Within r²SCAN-L, ordered Hf0.5Zr0.5Rh2 [F-43m, No. 216] is found to have a cell volume per atom of 16.5 Å^3/atom.